NbO5Ta [Pmc21, #26] by LDA+U => volume per atom 12 Å3/atom
AsCdPt5 [P4/mmm, #123], phosphorus at the arsenic position (PAs), 1 in 4 by DFT-PBE (remark: doubtful) => DOS near EF (about ±0.4 eV) 0.429 states/eV per atom
monoclinic gallium oxide, (1 0 0) slab, 17.9 Å film by DFT-PBEsol => ionization energy 7.1 eV
Ge3N8Si2Sn [Pm, #6] by DFT-PBEsol => enthalpy of mixing ΔH_mix from the P-6 end members Ge3Si3N8 and Ge3Sn3N8 53.42 meV per atom
GeO4Sn [Pmn21, #31] by r²SCAN+D3(BJ) => computed widest gap in the density of states around EF 1.670 eV, computed occupied-unoccupied gap 1.670 eV
Mg3Cu5 [C222], neutral Mg vacancy (next to 10 Cu and 2 Mg), 32-atom cell by DFT-PBEsol => average outward displacement of the defect's nearest neighbors -0.102 angstrom, maximum atomic displacement in the host lattice 0.762 angstrom
MnBr2 (manganese(II) bromide), sheet by PBE+U => electron affinity χ 3.1 eV
FeMn [Pm-3m, #221], (1 1 0) slab, 5.9 Å film by MEAM (force field) => surface energy 1.9 J/m^2
C4MoSi3 [P3m1, #156], neutral carbon monovacancy (VC) (site 1 of 4), 32-atom cell, from the pure elements by PET-OMAD-S (machine-learned potential) => E_form 0.6 eV
vacancy-ordered double perovskite cesium hexabromostannate [Fm-3m, #225], (1 1 1) slab, 18.7 Å film by DFT-PBEsol => electron affinity χ 4.8 eV
Br2I4MgSn, sheet by DFT-PBE => computed band gap 1.3 eV
In2NAs [R3m], (11-20) surface, 3.9 Å film by DFT (r2SCAN) => electron affinity χ 3.8 eV
AlGaLi2O4 [C2/m, #12], (0 1 0) slab, 4.3 Å film by HSE06@PBE => ionization energy 6.7 eV
NiAs-type magnesium telluride [P63/mmc, #194] by DFT-PBEsol => heat of formation -0.8 eV atom⁻¹; vs expt.: MgTe (wurtzite, P63mc): formation enthalpy -209.3 kJ/mol, or -1.085 eV/atom (298 K)
CHf2N2Ti [Imm2, #44], (0 1 0) slab, 6.8 Å film by DFT-PBE => DOS near EF (about ±0.2 eV) 0.285 states/eV per atom
θ-alumina, neutral aluminum monovacancy (VAl) (6-fold site), 30-atom cell by SCAN => net μ_spin per cell 3 μB, largest atomic spin magnetic moment 0.553 μB